EuFe2Si2 in I4/mmm / PBEsol (remark: doubtful) / net magnetization 1.17 μ_B/atom
ScZn₃InO₆ (scandium zinc indium oxide) in R3m, #160, Al at the Zn position (Al_Zn) (site 3 of 3), 1/9 substitution / r2SCAN / substitution energy E_sub -2.63 eV
LaAgO (lanthanum silver oxide) in P4/nmm, #129, (100) facet, 6.0 Å thick film / LDA / theoretical band gap E_g 0.29 eV
CuTi₂O₅ (copper titanium oxide) in C2/c, #15, neutral vacancy on the Cu sublattice (V_Cu), simulation box of 32 atoms / r2SCAN / net magnetic moment of the simulation cell (spin only) 1 Bohr magnetons / maximum site-projected spin moment 0.912 Bohr magnetons
Y₃Fe₄Si₄ (yttrium iron silicide) in I-43m, #217, neutral Xe interstitial (Xeᵢ), relative to the pure elements, supercell of 33 atoms / r2SCAN / ΔE_f 9.36 eV
Pb2FeBiO6 in C2/m / HSE06 (remark: not the ground state) / theoretical band gap E_g 0.00 eV
Pt₈Ni intermetallic in I4/mmm, #139 / PBEsol / DOS within ~0.2 eV of E_F 1.599 states/eV per atom / spin polarization near the Fermi level -27.89 % / maximum site-projected spin moment 0.811 Bohr magnetons
V₇Ge (vanadium germanide) in Pm-3, #200, As at the Ge position (As_Ge), 1/4 substitution / PBEsol / DOS within ~0.4 eV of E_F 0.991 states/eV per atom
Ti₂RuZn intermetallic in P4/mmm, #123, neutral H interstitial (Hᵢ), relative to the pure elements, supercell of 32 atoms / OFR2 (remark: doubtful: it includes the strain energy of another functional's geometry) / ΔE_f 0.14 eV
Ti₅V₃C₂N₂ in Cm, #8 / r2SCAN / formation energy -1.01 eV/atom
Ga₆N₄PAs in P3m1, #156, neutral vacancy on the N sublattice (V_N) (site 2 of 4), relative to the pure elements, supercell of 36 atoms / SevenNet-l3i5+D3(BJ) (machine-learned potential) (remark: doubtful: it relaxed to a cell whose proportions differ from the given one's by over 8%) / ΔE_f 4.27 eV
lead polonide in Fm-3m, #225, (110) facet, 13.9 Å thick film / HSE06 / theoretical band gap E_g 0.82 eV
Cd₃SnS₄ (cadmium tin sulfide) in P4/mmm, #123, Sb at the S position (Sb_S) (next to 5 Cd and 1 Sn), 1/16 substitution / LDA (remark: doubtful: it includes the strain energy of another functional's geometry) / substitution energy E_sub 1.92 eV
FeRh₆Pt intermetallic in P4/mmm, #123, Ni at the Fe position (Ni_Fe), 1/4 substitution / PBEsol / unit-cell parameter a 5.342 Å / unit cell dimension c 3.769 Å / average distance from the dopant site to its 12 nearest neighbors 2.657 Å / change in average atomic volume -0.212 %
MgLaNi₂Si₂ (magnesium lanthanum nickel silicide) in P-3m1, #164 / HSE06 / DOS within ~0.4 eV of E_F 0.465 states/eV per atom
W₃MoSeTe₇ in P3m1, #156, Bi at the Te position (Bi_Te) (site 3 of 7), 1/21 substitution / r2SCAN+rVV10 / unit-cell parameter a 3.502 Å / unit cell dimension c 28.24 Å / average distance from the dopant site to its 3 nearest neighbors 2.868 Å / change in average atomic volume -0.016 %